{"compound": "orthorhombic MnLi₂SiS₄", "space_group": "Pna2₁, No. 33", "method": "DFT (r2SCAN)", "avg. Bader vol. (Li) [Å³]": 3.7, "avg. Bader vol. (Mn) [Å³]": 14.2, "avg. Bader vol. (Si) [Å³]": 5.7, "avg. Bader vol. (S) [Å³]": 33.4}
{"compound": "orthorhombic Ni₂Ge₃", "space_group": "Pnma, No. 62", "method": "DFT (r2SCAN)", "avg. Bader vol. (Ni) [Å³]": 12.4, "avg. Bader vol. (Ge) [Å³]": 16.1}